Computed values

[r2SCAN meta-GGA] Cs2SrZn2Se2S2 (C2/m): ΔHf = -1.5 eV atom⁻¹
[vdW-DF] RbSi (P3m1, trigonal): ΔHf = 0.0 eV atom⁻¹
[OFR2] Co3V2O8 (P-1) (remark: doubtful: it includes the strain energy of another functional's geometry): ΔHf = -1.7 eV atom⁻¹
[r2SCAN+D3(BJ)] CdSnGeO₅ (C2/c, monoclinic): ΔHf = -1.8 eV atom⁻¹
[r2SCAN+rVV10] SrPt₂B₂C (I4/mmm, tetragonal): ΔHf = -0.6 eV atom⁻¹
[r2SCAN meta-GGA] HfZrMo₂Si₂ (Cm, monoclinic): ΔHf = -0.6 eV atom⁻¹
[AM05] MgTiIrPt (I4̄m2, tetragonal) (remark: doubtful: it includes the strain energy of another functional's geometry): ΔHf = -0.8 eV atom⁻¹
[r2SCAN meta-GGA] ZnAl₂SiN₄ (I4̄2m, tetragonal): ΔHf = -1.3 eV atom⁻¹